L12 CrPt3 in Pm-3m; vdW-DF-cx (remark: doubtful: it includes the strain energy of another functional's geometry); enthalpy of formation -0.23 eV atom⁻¹
V7Co6 in R-3m; r2SCAN+rVV10; enthalpy of formation -0.10 eV atom⁻¹
monoclinic Sn₂Pt₃SeS₉ in Cm, monoclinic; optB88-vdW (remark: doubtful: it includes the strain energy of another functional's geometry); enthalpy of formation -0.54 eV atom⁻¹
tetragonal Pt₁₀AlTiP₂ in I4/mmm, tetragonal; HSE06 (remark: doubtful: it includes the strain energy of another functional's geometry); enthalpy of formation -0.82 eV atom⁻¹